VW8 intermetallic (#139), (100) surface, 9.4 Å slab | HSE06 | electron work function: 4.11 eV
Tl2Cu2HfSe4 (C2/m), (010) surface, 5.8 Å film | HSE06 | E_surf: 0.38 J m⁻²
YAuAgIn intermetallic (#216) | PBEsol | bulk modulus B: 99 GPa
ScRh3 intermetallic (#221) | HSE06 | calculated band-gap energy: 0.00 eV
Ga4Se3S (#12) | HSE06+D3(BJ) | calculated largest energy gap near the Fermi level: 1.836 eV | calculated energy gap between occupied and unoccupied states: 1.836 eV
(010)-oriented strontium peroxide surface (#15), 7.6 Å slab | r²SCAN | E_surf: 1.08 J m⁻²
rhodium gallium selenide (RhGaSe3), Zn incorporated on the Ga sublattice (Zn_{Ga}) in a sheet, site fraction 1/4 | r²SCAN | lattice parameter along the a axis: 3.737 angstrom | b-axis length: 6.372 angstrom | vertical distance between the top and bottom atoms: 6.840 angstrom | average of the 4 shortest interatomic distances from the doping site: 2.472 angstrom | per-atom area change ΔA/A0: -0.268 %
magnesium palladium antimonide (Mg2Pd3Sb) (#164), (11-20) surface, 4.5 Å slab | PBEsol | E_surf: 0.98 J m⁻²
Mg2WPd9 intermetallic (#123), neutral W on the Mg site (W_{Mg}), 48-atom supercell | r2SCAN+SOC | DOS near EF (about ±0.4 eV): 0.480 states/eV per atom
MnPbTeO6 (#149) | PBEsol (remark: not the ground state) | lowest zone-center optical phonon frequency (negative if imaginary): 81.60 cm-1
lithium strontium selenide (Li2SrSe2) (#164), (11-20) surface, 12.9 Å slab | PBEsol | ionization energy: 4.83 eV
Ti3MoRuCo intermetallic (#99), neutral Ru vacancy defect (Vac_{Ru}), 24-atom supercell | r²SCAN | DOS near EF (about ±0.4 eV): 0.815 states/eV per atom | near-EF spin polarization: 7.37 % | total magnetization of the cell: 2.776 μ_B | largest on-site spin moment: 1.282 μ_B
yttrium platinum germanide (YPt2Ge2) (#129) | r2SCAN+SOC | DOS near EF (about ±0.2 eV): 0.490 states/eV per atom
calcium gold tin nitride (Ca4AuSnN2) (#38), (110) surface, 4.3 Å slab | HSE06 (remark: doubtful: it includes the strain energy of another functional's geometry) | E_surf: 0.84 J m⁻²
Sc8As3SeS4 (R-3m), Sn substituting for As, 1 in 6 | r²SCAN | DOS near EF (about ±0.4 eV): 0.411 states/eV per atom
Ge3S2Se (#11), P incorporated on the S sublattice (P_{S}) (site 1 of 2), 12.5% P substitution | TPSS | calculated largest energy gap near the Fermi level: 0.332 eV | calculated energy gap between occupied and unoccupied states: 0.000 eV